- orthorhombic Ge2HfN4 (Pnma, #62): r2SCAN volume per atom 12 Å³/atom
- tetragonal AgAuIn2Te4 (P-42m, #111): r2SCAN net magnetization 0.0 μB per atom
- triclinic Mn2O6ScW (P1, #1): r²SCAN+U theoretical density 6.25 g/cm³, energy relative to the most stable decomposition products 44 meV/atom
- tetragonal BiNNi3 (I4/mmm, #139): r²SCAN+rVV10 maximum local magnetic moment 0.83 μB, magnetization 0.00 T, unsigned degree of spin polarisation at E_F 0.00 %, magnetic energy difference ΔE = E_other − E_FM (lowest-energy other order) -37 meV per magnetic atom
- NaNi4O8 (C2/m): r2SCAN theoretical density 5.23 g/cm³, crystal binding energy relative to isolated atoms 4.35 eV per atom, density of states at the Fermi energy 0.334 per eV per atom
- tetragonal CoMnN (P4/mmm, #123): r2SCAN maximum local magnetic moment 3.12 μB, magnetization 0.66 T, unsigned degree of spin polarisation at E_F 12 %, magnetic energy difference ΔE = E_other − E_FM (lowest-energy other order) -5 meV per magnetic atom
- monoclinic Fe2Mg2Se5 (C2/m, #12): r²SCAN+rVV10 theoretical density 4.44 g/cm³, energy relative to the most stable decomposition products 118 meV/atom, crystal binding energy relative to isolated atoms 3.74 eV per atom
- trigonal CGa7 (P-3m1, #164): r2SCAN volume per atom 17 Å³/atom
- Na7VO6 (Pna21): HSE06 theoretical E_g^dir 3.54 eV
- cubic BiNb6W (F4_132, #210): r2SCAN bulk modulus 177 GPa
- orthorhombic CdGeMnO4 (201) surface (Pnma, #62): r²SCAN+U+rVV10 γ_surf 1.2 J/m2
- orthorhombic InO6RhV (Pmmn, #59): r2SCAN maximum local magnetic moment 0.42 μB, magnetization 0.00 T, unsigned degree of spin polarisation at E_F 0.00 %, magnetic energy difference ΔE = E_other − E_FM (lowest-energy other order) -20 meV per magnetic atom
- orthorhombic LuO7RbSb2 (Imma, #74): r2SCAN volume per atom 13 Å³/atom
- tetragonal HfMoO4 (P-4m2, #115): r²SCAN+U ΔH_f -3.0 eV per atom
- tetragonal Co3CrSi4Sm2 (P-4m2, #115): r2SCAN (remark: 4f moments left out; the magnetic order is undecided) maximum local magnetic moment 2.49 μB, magnetization 0.20 T, unsigned degree of spin polarisation at E_F 38 %, magnetic energy difference ΔE = E_other − E_FM (lowest-energy other order) 0.0 meV per magnetic atom
- monoclinic Ni4Pd (Cm, #8): r²SCAN+rVV10 maximum local magnetic moment 0.91 μB, magnetization 0.69 T, unsigned degree of spin polarisation at E_F 77 %, magnetic energy difference ΔE = E_other − E_FM (lowest-energy other order) 22 meV per magnetic atom